Simulation summary

r²SCAN, initial state alone predicts that HgBe4Te5 (space group I-4) (element: Te) has a mean Te 3d5/2 core-electron binding energy (CEBE) neglecting final-state effects of 571.33 eV and an initial-state ΔEB of Te 3d5/2 (max − min over sites) of 0.02 eV. r²SCAN, initial state alone predicts that MgHgTe2 (space group I-42d) (element: Te) has a mean Te 3d5/2 core-electron binding energy (CEBE) neglecting final-state effects of 570.96 eV and an initial-state ΔEB of Te 3d5/2 (max − min over sites) of 0.00 eV.